Simulation summary

When a single N adatom on monolayer 1T-ZrS2 is calculated with PBEsol (remark: the same calculation in r2SCAN+rVV10 missed its lab check on barriers; the adatom is metastable, as it's lower once it enters or rearranges the surface; it may sink or react before it hops), the hopping diffusion barrier E<sub>hop</sub> along the lowest-barrier direction is 1.266 eV.
When a Ru atom (in a molecule with no bond to the surface; bonded to 10 C) of intact adsorbed Ru(EtCp)2 on amorphous HfO2 with 6.7 OH per nm² (coverage 0.84 per nm²) is calculated with HSE06 ΔSCF on r2SCAN+rVV10 geometries (remark: its lab check passed, but had no case like this; one small patch, and a learned potential made the glass; its calibration, in a metal, may not carry over; less sure for a transition metal in a compound), the Ru 3d5/2 BE (vs. E<sub>vac</sub> of the adsorbate-free surface, one-point calibration to experiment) is 284.91 eV.
When the reaction SiN(C(CH3)(NCH3))(CH3)* → Me-amd* + Si* on Co/Si-terminated CoSi2(110) (Me-amd: N,N'-dimethylacetamidinate) is calculated with harmonic transition-state theory on optB88-vdW//rev-vdW-DF2 (remark: the same calculation in rev-vdW-DF2 missed its lab check on barriers), the log₁₀ of the forward rate constant k<sub>f</sub> (s⁻¹) at 200 °C is 6.0, the log₁₀ of the forward rate constant k<sub>f</sub> (s⁻¹) at 300 °C is 7.0, the log₁₀ of the forward rate constant k<sub>f</sub> (s⁻¹) at 400 °C is 7.8 and the log₁₀(k_−1/s⁻¹), reverse step, per site with θ = 1 for each reacting adsorbate, T = 300 °C is 7.7.
When the SiH<sub>2</sub>(SiH<sub>3</sub>)-H + H<sub>2</sub>SO<sub>5</sub> reaction (aqueous Si-H oxidation, cluster model of Si) (3 further explicit waters, etchant at 1 mol/L, its parts already together, one-step oxidation) is calculated with ωB97M-V/C-PCM//B3LYP-D4 (remark: this method missed its lab check; probably too high, as this functional overestimates saddles with a long O-O bond), the ΔG‡ (separated-reactant reference), Si-O and H-O formation with Si-H and O-O rupture and H transfer, 25 °C is 144.7 kJ mol⁻¹.
We ran r2SCAN+rVV10 on a Si atom (in SiH4, which has no bond to the surface; bonded to 4 H) of reacted Si2H6 (split into H4Si (with no bond to the surface) and FH2Si (with F from the slab, on Si)) on Si(100)-(2×1), with one F on each dimer atom (coverage 0.85 per nm²) (remark: other products may be lower) and found that its minimum Si–H bond length is 1.48 angstrom, its length of the longest silicon–hydrogen bond is 1.49 angstrom and its height above the topmost non-hydrogen atom of the adsorbate-free surface is 2.2 angstrom.
When the reaction F* + H* → HF(g) (recombinative desorption) at facing atoms of two dimer rows (Ge-F and Ge-H) on otherwise clean Ge(001)-2×1 (2.56 nm² cell) is calculated with r2SCAN+rVV10 (remark: not checked against measurements), the net reaction energy to the desorbed, separated products is 1.32 eV, the reaction energy ΔE before by-product desorption, products adsorbed is 1.00 eV and the energy of desorption of the gaseous product is 0.32 eV.
When the reaction Al(CF3COO)* + F* + CF3COOH(g) → Al(CF3COO)2* + HF(g) at a top Al atom (originally bonded to 3 F and 3 O) on fluorinated α-Al<sub>2</sub>O<sub>3</sub>(0001) with 10.2×10¹⁴ F/cm² (in a rebuilt form of the surface, 1.37 nm² cell) is calculated with RPBE//r2SCAN+rVV10 (remark: not checked against measurements; the surface has many rebuilt forms, and lower ones may exist), the energy of reaction for ligand uptake is 0.32 eV.
We ran PBE0-D3(BJ) on r2SCAN+rVV10 geometries on the reaction La-O + HBr → La-Br + H-O of one molecule with one La-O bond in LaAlO<sub>3</sub> glass (lowest found in a search over such bonds) (remark: the same calculation in r2SCAN+rVV10 missed its lab check on reaction energies; a learned potential made the glass; the search is unsure in glasses with a metal; the attacked bond doesn't fully break) and found that its energy of reaction from the separated gas molecule and glass, negative when energetically favored is -1.62 eV.
When a free-standing 0.87 nm diameter [110] nanowire of Mo3Si [Pm-3n] (28 atoms per repeat, as Mo21Si7) is calculated with RPBE on rescaled r2SCAN geometries, the DOS at E<sub>F</sub> is 0.436 states/(eV atom).
When Cu on Si's site in 4H-SiC [P63mc] (4H polytype, hexagonal (h) Si site, charge -2, 1 unpaired electron, no free-carrier scattering, averaged over directions) is calculated with HSE06 (partly with r2SCAN force constants) + T-matrix and Boltzmann transport (remark: the same calculation in r2SCAN missed its lab check on dopants that give free carriers; the defect's scattering is probably a little low; leaves out scattering by the defect's spin or reorientation; rough, as it's largely extrapolated to long waves; rough, as its electronic state depends on the k-points), the lattice part of the thermal conductivity at 300 K with 1 × 10²¹ defects per cm³ is 58.0 W/(m K).
We ran RPBE//rev-vdW-DF2 on the reaction H<sub>2</sub>* → 2 H* on Cl-precovered (5.2 nm⁻²), Si-terminated TaSi<sub>2</sub>(10-12) (1.53 nm² cell) (remark: not checked against measurements) and found that its ΔE<sub>r</sub> (each adsorbed species calculated separately) is -0.41 eV.
When grain boundary diffusion of Si along the Σ5 (210)[001] symmetric tilt grain boundary in fcc Al is calculated with PBEsol (remark: the same calculation in r2SCAN missed its lab check), the migration barrier of the Si_Al–V_Al complex in the [001] direction is 0.51 eV, the migration barrier of the Si_Al–V_Al complex in the [1-20] direction is 0.58 eV, the migration activation energy E<sub>m</sub> of interstitial(cy) Si parallel to [001] is 0.50 eV and the migration activation energy E<sub>m</sub> of interstitial(cy) Si parallel to [1-20] is 0.90 eV.
We ran RPBE on r2SCAN geometries on Ag diffusion via vacancies in ZrC [Fm-3m] (on Zr's site, paired with a vacancy of Zr) (remark: the same calculation in r2SCAN missed its lab check; a lower resting form isn't counted; an upper bound; a lower path may be missing) and found that its activation energy of diffusion at a fixed vacancy concentration is 1.00 eV.
When a Ga atom (bonded to 4 O; 3.74 Å from the defect) at interstitial H (charge -1; as a hydroxyl; nearest metals Ga at 2.4 Å, Zn at 2.5 Å, Zn at 2.5 Å, Ga at 2.6 Å and Ga at 2.7 Å) in amorphous Ga-Zn mixed oxide with a molar Ga-to-Zn ratio of 5:1 is calculated with HSE06 on r2SCAN geometries (remark: such values missed their lab check; a learned potential made the glass; metals trap two of the electrons; includes a lasting rearrangement of the glass), the C_Q(⁷¹Ga) is 10.7 MHz.
We ran r²SCAN on an O atom (bonded to 2 In and 1 Ga; 3.83 Å from the defect) at an O vacancy holding one H (charge -1; as H on metal; the missing O was bonded to 3 Ga; nearest metals Ga at 2.0 Å, Ga at 2.0 Å, Ga at 2.6 Å, In at 3.2 Å and Ga at 3.3 Å) in amorphous In-Ga mixed oxide with a molar In-to-Ga ratio of 1:2 (remark: not checked against measurements; a learned potential made the glass; metals trap two of the electrons, and in HSE06 such forms are almost never as stable as charge +1; without the cell's charged background, about 0.2 eV higher per unit of positive charge; with the core hole its sign may differ) and found that its initial-state O 1s binding energy relative to the average for oxygen in the defect-free film is -0.64 eV and its O 1s binding energy shift without final-state effects, relative to the same atom in the absence of the defect is 0.08 eV.
We ran r2SCAN+rVV10 on a surface N atom (bonded to H and 3 Ti, and to Ga of the adsorbate; 0.2 Å above the adsorbate-free surface's top heavy atom) beside the adsorbed product of the step N-H* + GaMe3 → N-GaMe2* + CH4 on TiN(111) with a complete NH monolayer at the would-be N positions (coverage 1.08 per nm²) (remark: an idealized termination; the product may have lower forms) and found that its N-H bond distance is 1.02 angstrom, its minimum N–Ti bond length is 2.09 angstrom, its length of the longest nitrogen–titanium bond is 2.25 angstrom and its N–Ga(ads) bond length is 2.19 angstrom.